First-principles data

compound  symmetry  case  functional  mean transverse strain [%]
MgCdZn2S4  P3m1  -1.5% uniaxial strain along [11-20]  PBE  0.402
CoTiSi  P-62m  +1.5% [0001] uniaxial strain  PBEsol  -0.471
NaLi2F3  I4/mmm  +2% uniaxial strain along [001]  PBE  -0.482
SnNiAs2  R3m  -2% [11-20] uniaxial strain  PBE  0.782
ordered WS0.5Se1.5  P3m1  -0.5% [1-100] uniaxial strain  PBE+D3(BJ)  0.083
Ti2Zr3HfN6  P-3m1  +2% [11-20] uniaxial strain  PBEsol  -0.512
Al3Ga3N5P  P3m1  -0.5% [1-100] uniaxial strain  PBE  0.114
NiPt2Co2Fe5  P4/mmm  -1% [110] uniaxial strain  PBEsol  0.373
NiAuO2  P-4m2  +1.2% [110] uniaxial strain  PBEsol  -0.487
Be2MgP2  P-3m1  -2.4% [11-20] uniaxial strain  LDA  0.457
TlScSe2  R-3m  -2.4% [0001] uniaxial strain  PBEsol  0.771
Ge2SbGaTe5  P3m1  +1.2% [0001] uniaxial strain  rev-vdW-DF2  -0.321
Ba2Mn2Sb2O  P63/mmc  -1% uniaxial strain along [0001]  PBE  0.214
HgK2O2  I4/mmm  +0.5% [110] uniaxial strain  PBEsol  -0.074
Zn2CdS3  P3m1  -3% [11-20] uniaxial strain  PBE  0.881
low quartz (silica)  -  -1% [11-20] uniaxial strain  PBEsol  0.113
Hg2Cd4SSe5  P3m1  +1% [0001] uniaxial strain  r2SCAN  -0.316
Co2NiCu2  P3m1  -0.75% uniaxial strain along [0001]  PBEsol  0.175
TaNb2VC4  R3m  +1.5% [0001] uniaxial strain  PBE  -0.372
Mo4Cr2NbHf  P4/mmm  +2% [001] uniaxial strain  r2SCAN  -0.543
Co3PdGeSi3  R3  -3.6% uniaxial strain along [0001]  PBE  1.156
AlV3O6  R3  +2.4% uniaxial strain along [0001]  PBE  -0.748
Cu2ZnSnS4  I-42m  +0.5% uniaxial strain along [001]  PBE  -0.187
Ca2NI  R-3m  -2% [11-20] uniaxial strain  PBEsol  0.458
ordered Hg0.5Mg0.5S  P3m1  -1% [0001] uniaxial strain  PBE  0.299
TaScSbP  P-6m2  +1.2% [1-100] uniaxial strain  PBEsol  -0.414
ordered Ba1.5Sr0.5ZrNbO6  I4mm  +1% [001] uniaxial strain  PBEsol  -0.203
Pt2MoTaSe8  P-6m2  -0.8% [1-100] uniaxial strain  r2SCAN+rVV10  0.191
ordered W0.5Mo0.5SSe  P-6m2  +0.5% [1-100] uniaxial strain  r2SCAN+D3(BJ)  -0.093
TiSiC2  P3m1  -0.5% [0001] uniaxial strain  PBEsol  0.143
ordered W0.5Mo0.5S2  P-6m2  +2.4% [0001] uniaxial strain  PBE+D3(BJ)  -0.070
Co3GdB2  P6/mmm  -1.5% [0001] uniaxial strain  PBEsol  0.483